InBiTe$_2$ (R3m), N incorporated on the Te sublattice, site 3a at 0 0 0.41 by r2SCAN+rVV10 with HSE06 band edges (remark: The perfect crystal gains by a distortion that a defect or a carrier set off in another calculation, so it is probably unstable at 0 K, and these numbers are for the undistorted form) => transition level above valence band (0/-1) 0.00 eV, transition level below conduction band (0/-1) 0.15 eV